Calculated properties

[CHGNet 0.3.0 (machine-learned potential)] NaZn2GaO4 [I-42m], +1% equibiaxial strain in (110): strain energy Es = 1.054 meV/atom, mean biaxial stress (tension positive) = 1.323 GPa
[PBEsol] Rb4SSe [P4/mmm], -0.5% equibiaxial strain in (001): strain energy Es = 0.227 meV/atom, mean biaxial stress (tension positive) = -0.160 GPa
[LDA] 4H-SiC [P6_3mc], biaxially strained by -3.6% in the (0001) plane, cell otherwise fixed: strain energy Es = 56.35 meV/atom, mean biaxial stress (tension positive) = -26.47 GPa
[MACE-MPA-0 (machine-learned potential)] GaBiO4 [Cmmm], [100]–[001] shear strain: +6.75%: strain energy Es = 8.159 meV/atom, shear stress = 3.120 GPa
[r2SCAN+D3(BJ)-ATM] Cu2CdSiS2Te2 [C2], +2% uniaxial strain along [001], other dimensions held: strain energy Es = 2.581 meV/atom, σ (uniaxial, tension positive) = 1.785 GPa
[PET-OMat-S (machine-learned potential)] In2CoNiSb2 [R3m], +1% equibiaxial strain in (10-10): strain energy Es = 1.657 meV/atom, mean biaxial stress (tension positive) = 1.311 GPa
[MACE-MPA-0 (machine-learned potential)] HfTaNbC2 [Imm2], +2% equibiaxial strain in (001): strain energy Es = 14.35 meV/atom, mean biaxial stress (tension positive) = 8.068 GPa
[PET-OMat-S (machine-learned potential)] Al4P3As [R3m], -1.5% biaxial strain in the (0001) plane, other dimensions held: strain energy Es = 6.095 meV/atom, mean biaxial stress (tension positive) = -3.116 GPa
[rigid-ion Morse (force field)] ScZnAlO4 [R3m], -3.6% [0001] uniaxial strain, lateral dimensions fixed: strain energy Es = 13.54 meV/atom, σ (uniaxial, tension positive) = -11.65 GPa
[r2SCAN] TiNH [F-43m], [001]–[110] shear strain: +1.5%: strain energy Es = -0.396 meV/atom, shear stress = -0.144 GPa
[r2SCAN+D3(BJ)] zinc-blende BP [F-43m], -3.6% biaxial strain in the (111) plane, other dimensions held: strain energy Es = 50.11 meV/atom, mean biaxial stress (tension positive) = -20.31 GPa
[MACE-MPA-0+D3(BJ) (machine-learned potential)] Ga3AlNAs3 [Pm], +1% equibiaxial strain in (001): strain energy Es = 1.525 meV/atom, mean biaxial stress (tension positive) = 1.269 GPa
[PET-MAD-S 1.6 (machine-learned potential)] Cs2TiSe3 [Cmcm], -1% biaxial strain in the (010) plane: strain energy Es = 0.971 meV/atom, mean biaxial stress (tension positive) = -0.448 GPa
[PET-OMat-S (machine-learned potential)] CdAlSbSe [R3m], -2.4% biaxial strain in the (0001) plane: strain energy Es = 10.07 meV/atom, mean biaxial stress (tension positive) = -2.296 GPa
[r2SCAN] CsKNa2Te2 [P4mm], +2.4% biaxial strain in the (110) plane, other dimensions held: strain energy Es = 5.034 meV/atom, mean biaxial stress (tension positive) = 0.820 GPa
[SCAN+rVV10] SiO2 [P6_322], uniaxial [0001] strain of +2.4%: strain energy Es = 6.770 meV/atom, σ (uniaxial, tension positive) = 5.046 GPa
[MACE-MPA-0 (machine-learned potential)] orthorhombic SnS [Pnma], -2.4% equibiaxial strain in (010): strain energy Es = 3.115 meV/atom, mean biaxial stress (tension positive) = -0.864 GPa
[rigid-ion Morse (force field)] SnGeO4 [Cmmm], +3% equibiaxial strain in (001): strain energy Es = 26.21 meV/atom, mean biaxial stress (tension positive) = 12.43 GPa
[MACE-MPA-0 (machine-learned potential)] Ti4Fe [I4/m], +0.8% equibiaxial strain in (001): strain energy Es = 1.327 meV/atom, mean biaxial stress (tension positive) = 1.736 GPa
[LDA] α-PbO2-type SnO2, biaxially strained by +2.4% in the (001) plane, cell otherwise fixed: strain energy Es = 16.70 meV/atom, mean biaxial stress (tension positive) = 9.149 GPa
[PBEsol] TaAs [I4_1md], uniaxial [001] strain of +1.5%: strain energy Es = 2.000 meV/atom, σ (uniaxial, tension positive) = 2.401 GPa
[PET-OMat-S+D3(BJ) (machine-learned potential)] rhombohedral LiNbO3 [R3c], +1% equibiaxial strain in (0001): strain energy Es = 1.384 meV/atom, mean biaxial stress (tension positive) = 2.052 GPa
[LDA] YTeBr [Pmmn], +1% biaxial strain in the (001) plane: strain energy Es = 1.968 meV/atom, mean biaxial stress (tension positive) = 0.954 GPa
[vdW-DF2] HfMo2O8 [P-3m1], biaxially strained by -3.6% in the (0001) plane, cell otherwise fixed: strain energy Es = 25.58 meV/atom, mean biaxial stress (tension positive) = -6.821 GPa